DFT results

[DFT (PBE)] HfSnS₂Se₂, 2D form, uniaxial strain of -1.5% in the sheet plane, transverse to the shortest primitive vector: E(ε) − E(0) = 1.697 meV/atom, in-plane uniaxial stress (+ tensile, − compressive) = -0.834 N/m
[DFT (PBE)] C15b Laves phase MgCu₄Sn, +1.5% axial strain along [110] at fixed cross-section: E(ε) − E(0) = 1.527 meV/atom, uniaxial normal stress (compression negative) = 2.415 GPa
[GFN1-xTB (tight binding)] alpha-gallium oxide, +1.6% (0001) biaxial strain: E(ε) − E(0) = 4.767 meV/atom, mean biaxial stress (tension positive) = 4.491 GPa
[SevenNet-l3i5+D3(BJ) (machine-learned potential)] BaSrZrSnO6 (F-43m), +1.2% biaxial strain in the (001) plane: E(ε) − E(0) = 4.129 meV/atom, mean biaxial stress (tension positive) = 3.734 GPa